monoclinic ZrO2, nitrogen incorporated on the oxygen sublattice complexed with gallium incorporated on the zirconium sublattice, charge +1, spin 1/2, on the O site with 3 Zr at a mean 2.09 Å, about C1 symmetry, nucleus: Zr with 7 O at 2.01 to 2.38 Å and 1 N at 2.95 Å, 2.95 Å from the atom with the most spin by r2SCAN on HSE06 geometries (remark: this charge is never the stable one; the isotropic part lacks core polarization; in a test radical the isotropic part was over 25% off the all-electron value) → axial ⁹¹Zr hyperfine coupling b (A∥ = a + 2b) -1.82 MHz